First-principles data

PET-OMat-S (machine-learned potential) gives Co₃FeGeSi₃ (space group R3, no. 146) a lowest zone-centre optic mode frequency (negative when imaginary) of 167.4 1/cm.